When Ba2SrIn2P4 (C2/m) is calculated with PBE0, the max. Γ phonon freq. (computed cell) is 318.9 cm-1.
We ran r2SCAN meta-GGA on RhPb2 (Fm-3m) and found that its max. Γ phonon freq. (computed cell) is 131.4 cm-1.
When ordered Ga0.75Al0.25P (I-42m) is calculated with r2SCAN+D4, the max. Γ phonon freq. (computed cell) is 451.4 cm-1.
When Na2SnZrSeS3 (Pm) is calculated with r2SCAN meta-GGA, the max. Γ phonon freq. (computed cell) is 284.4 cm-1 and the alloy formation enthalpy from the P2/m parent compounds Na2SnZrSe4 and Na2SnZrS4 is 5.314 meV per atom.
We ran PET-MAD-S 1.6 (machine-learned potential) on Pb3STeSe (Cmcm) and found that its max. Γ phonon freq. (computed cell) is 170.7 cm-1.
We ran MACE-MPA-0 (machine-learned potential) on CrMoPt4 (P4/mmm) and found that its max. Γ phonon freq. (computed cell) is 242.9 cm-1.
We ran HSE06 hybrid DFT on CdZn5STe2Se3 (Cm) and found that its max. Γ phonon freq. (computed cell) is 294.8 cm-1 and its alloy formation enthalpy from the Cm parent compounds CdZn5SSe5 and CdZn5STe5 is 12.05 meV per atom.
We ran HSE06 hybrid DFT on Cs4Cd2SeS3 (Cm) and found that its max. Γ phonon freq. (computed cell) is 264.9 cm-1 and its alloy formation enthalpy from the Ibam parent compounds Cs2CdS2 and Cs2CdSe2 is 1.580 meV per atom.